Computed values

At the r2SCAN meta-GGA level, Au10In3 in P63/m shows a colour CIELAB (L*) of 84, a colour CIELAB (a*) of 6, a colour CIELAB (b*) of 2 and a colour CIELAB (C*) of 6.
At the r2SCAN meta-GGA level, YAgGa in Imm2, no. 44 shows a colour CIELAB (L*) of 77, a colour CIELAB (a*) of 1, a colour CIELAB (b*) of 10 and a colour CIELAB (C*) of 10.
According to r2SCAN meta-GGA, ScRhIrSi2 in I-4m2, no. 119 has a colour CIELAB (L*) of 77, a colour CIELAB (a*) of -4, a colour CIELAB (b*) of 8 and a colour CIELAB (C*) of 9.
At the r2SCAN meta-GGA level, Ni$_3$Zn in C2/m, no. 12 shows a colour CIELAB (L*) of 84, a colour CIELAB (a*) of 0.00, a colour CIELAB (b*) of 5 and a colour CIELAB (C*) of 5.
According to r2SCAN meta-GGA, NiRhGa$_2$ in P4/mmm, no. 123 has a colour CIELAB (L*) of 72, a colour CIELAB (a*) of 3, a colour CIELAB (b*) of 1 and a colour CIELAB (C*) of 3.
According to r2SCAN meta-GGA, La$_2$Ni$_2$Ga in C2/c, no. 15 has a colour CIELAB (L*) of 79, a colour CIELAB (a*) of 0.00, a colour CIELAB (b*) of -1 and a colour CIELAB (C*) of 1.
At the r2SCAN+rVV10 level, Rb$_4$InGe$_3$Br$_{12}$ in Im$\bar{3}$m, no. 229 shows a colour CIELAB (L*) of 62, a colour CIELAB (a*) of -9, a colour CIELAB (b*) of 1 and a colour CIELAB (C*) of 9.
At the r2SCAN meta-GGA level, Sr3Zn2Al4 in C2/m shows a colour CIELAB (L*) of 78, a colour CIELAB (a*) of 1, a colour CIELAB (b*) of 2 and a colour CIELAB (C*) of 3.
At the r2SCAN meta-GGA level, La$_3$IrGa$_3$Sn$_2$ in P$\bar{6}$2m, no. 189 shows a colour CIELAB (L*) of 76, a colour CIELAB (a*) of 2, a colour CIELAB (b*) of -2 and a colour CIELAB (C*) of 3.
According to r2SCAN meta-GGA, L12 ScPt$_3$ has a colour CIELAB (L*) of 82, a colour CIELAB (a*) of -3, a colour CIELAB (b*) of -2 and a colour CIELAB (C*) of 3.
At the r2SCAN meta-GGA level, BaMgIn2Ga in I-4m2 shows a colour CIELAB (L*) of 82, a colour CIELAB (a*) of 2, a colour CIELAB (b*) of 1 and a colour CIELAB (C*) of 3.
According to r2SCAN meta-GGA, Zr$_5$AuBi$_3$ in P6$_3$/mcm, no. 193 has a colour CIELAB (L*) of 75, a colour CIELAB (a*) of 1, a colour CIELAB (b*) of 4 and a colour CIELAB (C*) of 4.
According to r2SCAN meta-GGA, TiMnC in P$\bar{6}$2m, no. 189 has a colour CIELAB (L*) of 80, a colour CIELAB (a*) of -2, a colour CIELAB (b*) of 3 and a colour CIELAB (C*) of 4.
According to r2SCAN meta-GGA, ordered Ba$_{0.75}$Ca$_{0.25}$Au in P4/mmm, no. 123 has a colour CIELAB (L*) of 64, a colour CIELAB (a*) of 11, a colour CIELAB (b*) of 6 and a colour CIELAB (C*) of 13.
According to r2SCAN meta-GGA, LaMg$_4$Co in Pmma, no. 51 has a colour CIELAB (L*) of 82, a colour CIELAB (a*) of 0.00, a colour CIELAB (b*) of 4 and a colour CIELAB (C*) of 4.
At the r2SCAN meta-GGA level, CrFe$_4$Ir in F$\bar{4}$3m, no. 216 shows a colour CIELAB (L*) of 79, a colour CIELAB (a*) of 4, a colour CIELAB (b*) of -3 and a colour CIELAB (C*) of 5.
According to r2SCAN meta-GGA, LaMgNi4 in F-43m has a colour CIELAB (L*) of 79, a colour CIELAB (a*) of 3, a colour CIELAB (b*) of 8 and a colour CIELAB (C*) of 8.
According to r2SCAN meta-GGA, Nb$_3$As in P4$_2$/n, no. 86 has a colour CIELAB (L*) of 80, a colour CIELAB (a*) of 0.00, a colour CIELAB (b*) of 2 and a colour CIELAB (C*) of 2.
At the r2SCAN meta-GGA level, Sc$_4$Pt$_5$Al in P4/mmm, no. 123 shows a colour CIELAB (L*) of 79, a colour CIELAB (a*) of -4, a colour CIELAB (b*) of 24 and a colour CIELAB (C*) of 24.
According to r2SCAN meta-GGA, CaCo$_4$Sn$_6$ in I$\bar{4}$2m, no. 121 has a colour CIELAB (L*) of 77, a colour CIELAB (a*) of -1, a colour CIELAB (b*) of 1 and a colour CIELAB (C*) of 1.
According to r2SCAN meta-GGA, Ba2Pt6GaAs in R-3m has a colour CIELAB (L*) of 75, a colour CIELAB (a*) of 1, a colour CIELAB (b*) of -1 and a colour CIELAB (C*) of 1.
At the r2SCAN meta-GGA level, Ni$_4$AuSe$_8$ in F$\bar{4}$3m, no. 216 shows a colour CIELAB (L*) of 74, a colour CIELAB (a*) of 3, a colour CIELAB (b*) of 4 and a colour CIELAB (C*) of 5.
At the r2SCAN meta-GGA level, Ba$_3$Mg$_7$Pt$_4$ in C2/m, no. 12 shows a colour CIELAB (L*) of 82, a colour CIELAB (a*) of -2, a colour CIELAB (b*) of 10 and a colour CIELAB (C*) of 10.
According to r2SCAN+rVV10, Sr$_2$InN in Cmcm, no. 63 has a colour CIELAB (L*) of 68, a colour CIELAB (a*) of 5, a colour CIELAB (b*) of -7 and a colour CIELAB (C*) of 8.